With r²SCAN, we obtain for CaPdF4 (I4/mcm) a field gradient Vzz (Ca) of 2.14 ×10²¹ V/m², a field gradient's asymmetry (Ca) of 0.00, a quadrupole coupling size (Ca) of 2.11 MHz, a highest NQR line (Ca) of 0.453 MHz, a field gradient Vzz (F) of 12.6 ×10²¹ V/m² and a field gradient's asymmetry (F) of 0.32.

With r²SCAN, we obtain for Sc2InIrO8 (Cmmm) an elastic constant (C44) of 58.0 GPa, an elastic constant (C55) of 83.5 GPa and an elastic constant (C66) of 22.7 GPa.

Calculations on Ti2ZnO (Cmcm) with r²SCAN (remark: metallic, and in good metals electrons carry most of the heat) yield a bulk over shear modulus of 1.85, a longitudinal sound speed of 6.81 km/s, a transverse sound speed of 3.82 km/s, a mean sound speed of 4.25 km/s, a Debye temperature of 545 K and a minimum lattice thermal conductivity of 1.5 W/(m K).

With r²SCAN, we obtain for NaCu2HgF8 (I422) a magnetisation of 0.078 T and a spin polarisation at Fermi level of 100 %.